Calculations on C10H16Cl2N4O8 (P-1) with hybrid DFT (HSE06) yield a calculated E_g^dir of 6.06 eV and a calculated E_g^SOC of 6.00 eV.